Computed values

According to HSE06, NbNi$_4$V (Cmmm) (remark: doubtful: the cell and its end members may not have kept one structure) has an E$_{mix}$ (ref. NbNi$_2$ and VNi$_2$, both I4/mmm) of 18.85 meV/atom.